DFT results

With DFT-r2SCAN, we obtain for ScHf3Zr2N6 in C2/m a single-crystal elastic constant C44 of 216 GPa, a single-crystal elastic constant C55 of 153 GPa, a single-crystal elastic constant C66 of 150 GPa, a single-crystal elastic constant C15 of 34.6 GPa, a single-crystal elastic constant C25 of -18.4 GPa and a single-crystal elastic constant C35 of -8.1 GPa.